| crystal | symmetry | case | method | remark | ²⁹Si isotropic hf coupling (Axx + Ayy + Azz)/3 [MHz] | anisotropic ²⁹Si hyperfine constant b (A∥ = a + 2b) [MHz] |
|---|---|---|---|---|---|---|
| 4H-SiC | P63mc | Si on C's site next to Si on C's site, 4H polytype, charge +1, spin 1/2, on the hexagonal site of C and the hexagonal site of C, about Cs symmetry, nucleus: Si with 4 C at 1.85 to 1.90 Å, 3.72 Å from the atom with the most spin, mean of 2 alike | DD-PBE0 on HSE06 geometries | the isotropic part lacks core polarization | -5.22 | -1.00 |
| diamond cubic Si | Fd-3m | S on Si's site next to interstitial Ni, charge +1, spin 1/2, about C1 symmetry, nucleus: Si with 4 Si at 2.35 to 2.36 Å, 4.64 Å from the atom with the most spin | PBEsol on HSE06 geometries | the isotropic part lacks core polarization | -21.0 | -1.62 |